Crystal	Symmetry	System	Functional	Remark	Result
intermetallic NbNi4Al5	P4/mmm, No. 123	-	DFT (PBEsol)	-	density of states within about 0.2 eV of the Fermi level 0.381 states/eV per atom; shear modulus (Hill average) 79.58 GPa; Young's modulus (Hill average) 206.4 GPa; elastic constant C11 241.3 GPa; elastic constant C12 127.2 GPa; elastic constant C13 142.9 GPa
Li4IClBr2	I-4	-	r2SCAN meta-GGA	doubtful	hole mass (harmonic mean over directions) 1.884 m_e
YAlO3 (yttrium orthoaluminate)	R-3c, No. 167	+2.4% biaxial strain in the (0001) plane, other dimensions held	r2SCAN meta-GGA	-	calculated band gap 5.4 eV
intermetallic NbVFe	Imma, No. 74	-1.2% biaxial strain in the (010) plane	PET-OMat-S (machine-learned potential)	-	energy relative to the unstrained cell 3.330 meV/atom; mean in-plane stress, positive in tension -3.238 GPa
CaSc2O4 (calcium scandate)	Fd-3m, No. 227	-	BLYP	-	formation energy -3.7 eV per atom
strontium gallium arsenide SrGaAs	P3m1, No. 156	-	r2SCAN meta-GGA	-	mean electron effective mass 0.31 electron masses
1T-titanium ditelluride	-	-	r2SCAN+D3(BJ)	without LO-TO splitting	highest zone-center phonon frequency 275 cm⁻¹
YAl2 (yttrium dialuminide)	P6/mmm, No. 191	+2% biaxial strain in the (0001) plane	r2SCAN meta-GGA	-	lowest optical phonon at the zone centre (negative if imaginary) 166.4 cm⁻¹